DFT results

Calculations on (NO2)Zr6(SO4)5F15 (space group P1) with r²SCAN yield an energy of formation of -2.56 eV/atom.
With r²SCAN+rVV10, we obtain for Sn(OH)Br (space group C2/m) an energy of formation of -1.08 eV/atom.
Calculations on Cu3 O4 Zn1 (space group #218) with r²SCAN yield an energy of formation of -0.93 eV/atom.
With r²SCAN+rVV10, we obtain for TiMo6Se8 (space group P-1) an energy of formation of -0.72 eV/atom.
Calculations on Ni2 O5 Si1 (space group #2) with r²SCAN+U yield an energy of formation of -1.69 eV/atom.
With r²SCAN, we obtain for La1 Nb1 O3 (space group #4) an energy of formation of -3.24 eV/atom.
Calculations on Al2 N1 O5 Th1 Y1 (space group #26) with r²SCAN yield an energy of formation of -3.29 eV/atom.
Calculations on Cr1 Ni1 Si2 (space group #11) with r²SCAN yield an energy of formation of -0.21 eV/atom.
With r²SCAN, we obtain for Mn7Co9B4 (space group Cmmm) an energy of formation of -0.19 eV/atom.
With r²SCAN+U, we obtain for Ba1 Co2 Ge1 O6 (space group #162) (ISPIN = 1) an energy of formation of -1.87 eV/atom.
Calculations on As1 B1 O6 Si1 (space group #1) with r²SCAN+rVV10 yield an energy of formation of -2.22 eV/atom.
Calculations on Mg5O3 (space group P-3m1) with r²SCAN yield an energy of formation of -2.20 eV/atom.
Calculations on O12 Tc3 Ti1 (space group #229) with r²SCAN yield an energy of formation of -1.64 eV/atom.
Calculations on Mn1 O1 (space group #136) with r²SCAN+U yield an energy of formation of -1.93 eV/atom. When Mn1 O1 (cubic, Fm-3m) is measured, the formation enthalpy is -385 kJ/mol (298 K).
Calculations on La2NiMnO6 (space group P21/m) with r²SCAN+U yield an energy of formation of -2.81 eV/atom.
With r²SCAN, we obtain for MoRh2 (space group Cmcm) an energy of formation of -0.25 eV/atom.
With r²SCAN, we obtain for Cu1 O3 Ta1 (space group #167) an energy of formation of -2.24 eV/atom.
Calculations on Au2 Bi1 Si3 (space group #63) (ISPIN = 1) with r²SCAN yield an energy of formation of 0.04 eV/atom.
With r²SCAN+U, we obtain for Mn3 O4 Zn1 (space group #215) an energy of formation of -1.89 eV/atom.
Calculations on Ge1 Ni1 O6 W1 (space group #30) with r²SCAN+U yield an energy of formation of -1.86 eV/atom.
With r²SCAN, we obtain for Cr2GeC MAX phase (space group P63/mmc) an energy of formation of -0.05 eV/atom.
Calculations on Cr1 Te4 V1 (space group #10) with r²SCAN+rVV10 yield an energy of formation of -0.45 eV/atom.
With r²SCAN, we obtain for La6NbNi (space group Pmma) an energy of formation of 0.08 eV/atom.
With r²SCAN, we obtain for As1 Ni3 Ti2 Zr1 (space group #129) an energy of formation of -0.58 eV/atom.
With r²SCAN, we obtain for Cs1 Mn1 Se2 (space group #122) an energy of formation of -1.03 eV/atom.
With r²SCAN, we obtain for Cu2 Si1 Y1 (space group #194) an energy of formation of -0.47 eV/atom.
Calculations on In1 N1 Zr1 (space group #115) with r²SCAN yield an energy of formation of -1.27 eV/atom.
Calculations on Ga1 Nb1 O6 W1 (space group #102) with r²SCAN yield an energy of formation of -2.38 eV/atom.
Calculations on In11C20F17 (space group P1) with r²SCAN+rVV10 yield an energy of formation of -1.32 eV/atom.
With r²SCAN, we obtain for I2 K1 Na4 P1 (space group #166) an energy of formation of -1.00 eV/atom.
Calculations on Cr1 F8 V1 (space group #12) with r²SCAN+U+rVV10 yield an energy of formation of -2.77 eV/atom.
Calculations on Al1 O4 V2 (space group #141) with r²SCAN+U yield an energy of formation of -2.77 eV/atom.